tetragonal indium mononitride (P42/mnm) | r²SCAN | calculated density: 6.56 g/cm^3 | formation energy with respect to competing phases: 47 meV atom⁻¹ | cohesive energy of the solid: 3.65 eV atom⁻¹ [experiment: InN (hexagonal, P63mc): density = 6.89 g/cm³; InN (wurtzite, P63mc): cohesive energy = 175 kcal/mol]
ilmenite-type zinc metatitanate | r²SCAN | calculated density: 5.20 g/cm^3 | formation energy with respect to competing phases: 9 meV atom⁻¹ | cohesive energy of the solid: 5.59 eV atom⁻¹ [experiment: density = 5.12 g/cm³ (298 K)]
monoclinic intermetallic Rh3Bi2 (C2/m), no spin | r2SCAN+rVV10 | calculated density: 11.96 g/cm^3 | cohesive energy of the solid: 4.16 eV atom⁻¹ | DOS at the Fermi level: 1.182 per eV per atom
YV17B36 (P6/mmm), no spin | r²SCAN | calculated density: 5.17 g/cm^3 | cohesive energy of the solid: 6.39 eV atom⁻¹ | DOS at the Fermi level: 0.381 per eV per atom
Ag3CuRh2O6 (C2/m) | r²SCAN | calculated density: 7.68 g/cm^3 | formation energy with respect to competing phases: -21 meV atom⁻¹ | cohesive energy of the solid: 4.04 eV atom⁻¹ | DOS at the Fermi level: 0.04 per eV per atom
cubic intermetallic PdInSn (F-43m) | r²SCAN | calculated density: 8.50 g/cm^3 | formation energy with respect to competing phases: -18 meV atom⁻¹ | cohesive energy of the solid: 3.67 eV atom⁻¹ | DOS at the Fermi level: 0.33 per eV per atom
tetragonal LaPrHo2Sb2Se2 (I4/mmm) | GGA-PBEsol | calculated density: 7.58 g/cm^3 | formation energy with respect to competing phases: 32 meV atom⁻¹ | DOS at the Fermi level: 0.35 per eV per atom
triclinic Li3SrAlO4 (lithium strontium aluminum oxide) (P-1) | r²SCAN | calculated density: 3.42 g/cm^3 | formation energy with respect to competing phases: 2 meV atom⁻¹ | cohesive energy of the solid: 5.04 eV atom⁻¹
monoclinic Sr3Hf4N7 (strontium hafnium nitride) (P21/m) | r²SCAN | calculated density: 9.14 g/cm^3 | formation energy with respect to competing phases: 32 meV atom⁻¹ | cohesive energy of the solid: 6.23 eV atom⁻¹ | DOS at the Fermi level: 0.13 per eV per atom
tetragonal KAg2SbO4 (P4122) | r²SCAN | calculated density: 6.17 g/cm^3 | formation energy with respect to competing phases: 46 meV atom⁻¹ | cohesive energy of the solid: 3.69 eV atom⁻¹
Y3Ni2RhAs3 (Cmcm) | r²SCAN | calculated density: 7.04 g/cm^3 | formation energy with respect to competing phases: 43 meV atom⁻¹ | cohesive energy of the solid: 5.16 eV atom⁻¹ | DOS at the Fermi level: 0.26 per eV per atom
monoclinic ordered PdGa0.5Al0.5Ge2Ir2Te3 (P21) | r2SCAN+rVV10 | calculated density: 9.72 g/cm^3 | formation energy with respect to competing phases: 45 meV atom⁻¹ | cohesive energy of the solid: 4.73 eV atom⁻¹
tetragonal ZrOSe (P4/nmm) | r²SCAN | calculated density: 6.86 g/cm^3 | formation energy with respect to competing phases: 58 meV atom⁻¹ | cohesive energy of the solid: 6.29 eV atom⁻¹
triclinic Zr15O29(TeO3) (P1) | r²SCAN | calculated density: 5.82 g/cm^3 | cohesive energy of the solid: 7.28 eV atom⁻¹
triclinic Li2Pt2Ti2O9 (lithium platinum titanium oxide) (P-1) | r²SCAN | calculated density: 6.71 g/cm^3 | formation energy with respect to competing phases: 102 meV atom⁻¹ | cohesive energy of the solid: 5.26 eV atom⁻¹
cubic TiFe3Co8Si4 (titanium iron cobalt silicide) (Pm-3m) | r²SCAN | calculated density: 7.43 g/cm^3 | formation energy with respect to competing phases: 15 meV atom⁻¹ | cohesive energy of the solid: 5.17 eV atom⁻¹ | DOS at the Fermi level: 0.21 per eV per atom